Calculated properties

HSE gives the (110) face of CaLaZn (I4mm) (12.7 Å film) (remark: doubtful: it includes the strain energy of another functional's geometry) a surface energy σ of 0.67 J/m2.

HSE06+D3(BJ) predicts that Zr2TaSe6 (R-3) (remark: doubtful: it includes the strain energy of another functional's geometry) has a ΔH$_f$ of -1.28 eV atom⁻¹.

PBEsol+D3(BJ) predicts that AgBSe$_2$ (P$\bar{1}$) has an average electron effective mass of 0.30 m_0.

MACE-MPA-0 (machine-learned potential) gives AgAu$_3$Sn$_4$Sb$_4$ (P$\bar{4}$3m) a G$_{VRH}$ of 3.52 GPa, an isotropic Young's modulus in the Voigt–Reuss–Hill (VRH) scheme of 10.35 GPa, a highest Gamma-point phonon wavenumber of the calculated cell of 117.3 1/cm, a mixing energy relative to AgSnSb and AuSnSb in the F$\bar{4}$3m structure of 1.849 meV per atom, an isotropic Poisson ratio (VRH) of 0.472 and an aggregate compressional wave velocity V$_P$ of 2.776 km/s.

HSE predicts that Cd$_5$ZnS$_5$Te (Cm) has a theoretical widest gap in the density of states around E$_F$ of 1.427 eV and a theoretical highest occupied to lowest unoccupied eigenvalue gap of 1.427 eV.

rVV10 gives a neutral Zr-on-Sn antisite (site 1 of 2) in ZrTaSn2S8 (P2/m) (24-atom cell) a density of states within about 0.4 eV of the Fermi energy of 0.311 states/eV per atom.

SOGGA11 gives Pt at the Ir position in Ba$_4$IrO$_6$ (R$\bar{3}$c) (1 in 4) (remark: doubtful: it includes the strain energy of another functional's geometry) a substitution energy of 0.16 eV.

rVV10 gives the (100) face of Hf$_2$WSi$_2$ (P4/mbm) (16.5 Å film) (remark: doubtful: it includes the strain energy of another functional's geometry) a surface energy σ of 2.64 J/m2.

r²SCAN gives P at the C position (next to 6 Ti) in Ti$_3$NbC$_2$N$_2$ (R3m) (1 in 8) a substitution energy of 1.54 eV.

WC predicts that InAu (Pm-3m) has a density of states within about 0.4 eV of the Fermi energy of 0.397 states/eV per atom and a mixing enthalpy (reference states: Au and In, both in space group Im$\bar{3}$m) of -118.5 meV per atom.

LDA predicts that ordered Ba$_{0.75}$Sr$_{0.25}$Si$_2$ (P$\bar{3}$m1) has a cell volume per atom of 23.8 A^3/atom.

LDA+U predicts that a freestanding sheet of PuBr$_3$ (Cmcm) (2 layers) has a magnetic moment per atom of 1.25 Bohr magnetons per atom.

rVV10 predicts that Au at the Ta position (site 1 of 2) in 4H(b)-TaSe$_2$ (6.25% Au) (remark: doubtful: the cells may differ in a second way, such as a distortion that only some of them made, so their differences needn't come from the stated change) has a density of states within about 0.4 eV of the Fermi energy of 0.577 states/eV per atom.

HSE predicts that neutral antisite Nb on the Al sublattice (next to 8 Al, 2 Mo, 1 Nb and 1 Ti) in TiNbMo$_2$Al$_{12}$ (I4/mmm) (32-atom cell, from the pure elements) (remark: doubtful: it includes the strain energy of another functional's geometry) has a defect formation energy of 1.57 eV.

GGA-PBEsol gives the (10$\bar{1}$0) face of BaNi$_3$ (P6$_3$/mmc) (10.6 Å film) a density of states within about 0.2 eV of the Fermi energy of 1.237 states/eV per atom.

SevenNet-0 (machine-learned potential) gives neutral interstitial O in Sc$_{10}$Ga$_3$Bi$_3$ (P$\bar{6}$2m) (32-atom cell, from the pure elements) a defect formation energy of -5.34 eV.

HSE predicts that the (10$\bar{1}$0) face of Hg$_2$NbF$_6$ (P$\bar{3}$1m) (17.3 Å film) (remark: doubtful) has an E$_{vac}$ − E$_F$ of 6.32 eV.

HSE gives Lu at the Hf position in HfSi$_2$C$_3$ (Imm2) (1 in 9) a theoretical widest gap in the density of states around E$_F$ of 0.466 eV, a theoretical highest occupied to lowest unoccupied eigenvalue gap of 0.335 eV, a net μ$_{spin}$ per cell of 1 μB and a maximum local spin moment of 0.214 μB.

HSE predicts that a neutral missing O atom (next to 4 Mg and 2 Mn) in Mg$_6$CrMnO$_8$ (P4/mmm) (32-atom cell) has a density of states within about 0.4 eV of the Fermi energy of 0.048 states/eV per atom, a spin polarisation near the Fermi level of -54.00 %, a net μ$_{spin}$ per cell of 17.7 μB and a maximum local spin moment of 4.322 μB.

DD-RSH-CAM gives neutral interstitial O in Cs$_2$InCrBr$_6$ (Fm$\bar{3}$m) (30-atom cell) (remark: not the ground state) a theoretical widest gap in the density of states around E$_F$ of 2.760 eV, a theoretical highest occupied to lowest unoccupied eigenvalue gap of 2.760 eV, a net μ$_{spin}$ per cell of 11 μB and a maximum local spin moment of 3.714 μB.

PBEsol+U predicts that Ce substituting for Ta in Ta2O5 (Pmmn) (12.5% Ce) (remark: doubtful: the moment doesn't fit the electron count, so bands are partly filled on this k-mesh) has a net μ$_{spin}$ per cell of 0.626 μB and a maximum local spin moment of 0.072 μB.

r²SCAN gives neutral antisite Sb on the In sublattice (site 3 of 3) in In$_3$AlPSb$_3$ (Pmm2) (32-atom cell, from the pure elements) a defect formation energy of 1.90 eV.

r²SCAN gives YBiO3 (C2/c) a cell parameter a of 10.43 Å, a lattice parameter b of 6.216 Å and a unit cell dimension c of 10.65 Å.

r²SCAN predicts that Zn at the In position (next to 3 In and 6 La) in La$_3$Co$_2$In$_4$ (P3) (1 in 12) has a cell parameter a of 7.940 Å, a unit cell dimension c of 3.905 Å, an average distance from the dopant site to its 9 nearest neighbors of 3.150 Å and a volume change per atom of -0.992 %.